First-principles data

[RPBE//r2SCAN+rVV10] CuBr(110), reaction Cu* + NH3(g) → Cu(NH3)* at a top Cu atom (originally bonded to 3 Br), 1.78 nm² cell (remark: not checked against measurements; the whole slab distorted, so it may not be the real surface): ΔE of ligand uptake = -0.46 eV
[hybrid DFT (HSE06)] 4H-silicon carbide, pair made of a Mg substitutional on Si and a vanadium substitutional on Si, energetically preferred configuration in each charge state (remark: not checked against measurements): change in defect formation energy at -1.5% volumetric strain under hydrostatic deformation, charge state 0 = 204 meV, change in defect formation energy at +1.5% volumetric strain under hydrostatic deformation, charge state 0 = -202 meV, E_form(ε_biax = -2%) − E_form(ε_biax = 0), (001) plane, q = 0 = 461 meV, E_form(ε_biax = +2%) − E_form(ε_biax = 0), (001) plane, q = 0 = -532 meV, formation energy at -1% strain under [100] uniaxial stress relative to the unstrained crystal, charge state 0, energetically most favourable orientation = 57 meV, formation energy at +1% strain under [100] uniaxial stress relative to the unstrained crystal, charge state 0, energetically most favourable orientation = -159 meV
[LAK ΔSCF on r2SCAN geometries] amorphous oxide of In and Ga in the atomic ratio 1:2, O atom (neighbours Ga at 1.78 Å (which has 4 O), Ga at 1.79 Å (4 O); 3.12 Å from the defect) at an O vacancy (charge +2; the missing O was bonded to 2 In and 1 Ga; nearest metals In at 2.2 Å, In at 2.3 Å, Ga at 2.8 Å, Ga at 3.3 Å and Ga at 3.5 Å) (remark: not checked against measurements; a learned potential made the glass; includes a lasting rearrangement of the glass; without the cell's charged background, about 0.2 eV higher per unit of positive charge): O 1s binding energy relative to the average for oxygen in the defect-free film = -0.46 eV
[BEEF-vdW on rev-vdW-DF2 geometries] pristine (110) facet of Cu, ordered monolayer of the thiol C10H5F17S (R-SH → RS* + ½ H2, R = 1H,1H,2H,2H-perfluorodecyl), 2.79 × 10¹⁴ molecules/cm², 1 per cell (remark: not checked against measurements): substrate workfunction (WF) before SAM deposition = 4.67 eV